Calculated properties

- TiV5Sb2 in P-4m2, neutral Ti-on-V antisite (site 1 of 2), 32-atom cell, from the pure elements: DFT-LDA (remark: doubtful: it includes the strain energy of another functional's geometry) defect formation enthalpy ΔHf -0.32 eV
- RaHN in I4mm, neutral Ra monovacancy, pure-element reservoirs, 24-atom supercell: DFT (PBEsol) defect formation enthalpy ΔHf 3.69 eV
- SrMoF6 (strontium molybdenum fluoride) in Fm-3m, neutral Mo monovacancy, pure-element reservoirs, 32-atom supercell: r2SCAN+rVV10 (remark: doubtful: the run may have ended in a false, metastable or unconverged electronic or spin state) defect formation enthalpy ΔHf 14.32 eV
- Pb7S2Se2Te3 in P-1, neutral Pb-on-Se antisite, pure-element reservoirs, 28-atom supercell: r2SCAN meta-GGA defect formation enthalpy ΔHf 2.94 eV
- Mo6SnSe8 (molybdenum tin selenide) in R-3, neutral Se monovacancy (3-fold site), pure-element reservoirs, 30-atom supercell: HSE06 hybrid DFT (remark: doubtful: it includes the strain energy of another functional's geometry) defect formation enthalpy ΔHf 2.49 eV
- LaRuRhAs2 (lanthanum ruthenium rhodium arsenide) in I-4m2, neutral H in an interstitial position, pure-element reservoirs, 25-atom supercell: DFT (PBEsol) defect formation enthalpy ΔHf 0.28 eV
- Ti2CSb in R-3m, neutral O in an interstitial position, pure-element reservoirs, 28-atom supercell: r2SCAN+rVV10 defect formation enthalpy ΔHf -2.44 eV
- Li2In2STe3 in C2, neutral In monovacancy, pure-element reservoirs, 32-atom supercell: DFT (PBEsol) defect formation enthalpy ΔHf 3.13 eV
- Y4FeZn3 in P4/mmm, neutral Zn-on-Fe antisite, 32-atom cell, from the pure elements: PET-OMat-S (machine-learned potential) defect formation enthalpy ΔHf -1.16 eV
- HfTi5Ga6 in Immm, neutral Hf-on-Ga antisite (next to 4 Ga, 2 Hf and 6 Ti), 36-atom cell, from the pure elements: DFT (PBEsol) defect formation enthalpy ΔHf 1.61 eV
- TaNbInC (tantalum niobium indium carbide) in P-6m2, neutral Ta-on-In antisite (next to 6 In and 6 Ta), pure-element reservoirs, 32-atom supercell: r2SCAN meta-GGA defect formation enthalpy ΔHf 0.23 eV
- Fe14GaGe in Cmmm, neutral Fe vacancy (site 2 of 6), 32-atom cell, from the pure elements: r2SCAN+rVV10 defect formation enthalpy ΔHf 2.22 eV
- ZrMo3S7Te in P3m1, neutral S monovacancy (site 6 of 7), pure-element reservoirs, 36-atom supercell: PET-OMat-S (machine-learned potential) (remark: doubtful: it includes the strain energy of another functional's geometry) defect formation enthalpy ΔHf 2.88 eV
- Ti3Ta4SiC4 in P3m1, neutral Ta-on-Ti antisite (site 3 of 3), pure-element reservoirs, 48-atom supercell: r2SCAN+SOC (remark: doubtful: it includes the strain energy of another functional's geometry) defect formation enthalpy ΔHf 0.71 eV
- Zr5N2 (zirconium nitride) in P-1, neutral O in an interstitial position, 28-atom supercell, N-rich conditions: HSE06 hybrid DFT (remark: doubtful: it includes the strain energy of another functional's geometry) defect formation enthalpy ΔHf -5.22 eV
- Ca2Pt6Si3 (calcium platinum silicide) in P31m, neutral Pt monovacancy (10-fold site), pure-element reservoirs, 33-atom supercell: HSE06 hybrid DFT (remark: doubtful: it includes the strain energy of another functional's geometry) defect formation enthalpy ΔHf 1.72 eV